Computed values

ωB97M-V//ωB97X-D3(BJ) gives the reaction ZrH2Cl(g) + e⁻ → ZrHCl⁺(g) + H(g) + 2e⁻ (remark: not checked against measurements; a structure keeps a stray imaginary mode) a minimum energy thermochemically required for the reaction at 0 K of 10.15 eV.

PBE0-D3(BJ)//ωB97X-D3(BJ) predicts that the gas-phase dissociative ionization e⁻ + In(MeCp) → In⁺ + MeCp + 2 e⁻ (remark: not checked against measurements) has a minimum energy thermochemically required for the reaction at 0 K of 8.82 eV.

PBE0-D3(BJ)//ωB97X-D3(BJ) gives the gas-phase dissociative ionization e⁻ + Cu(nacnac)(NH3) → Cu(NH3)⁺ + nacnac + 2 e⁻ (nacnac: N,N'-dimethyl-2,4-pentanediiminato) (remark: not checked against measurements) a minimum energy thermochemically required for the reaction at 0 K of 9.48 eV.

B2GP-PLYP-D3(BJ)//ωB97X-D3(BJ) gives the gas-phase ion-pair formation e⁻ + SeMe(NHMe) → Se(NHMe)⁺ + CH3⁻ + e⁻ (remark: not checked against measurements) a minimum energy thermochemically required for the reaction at 0 K of 10.25 eV.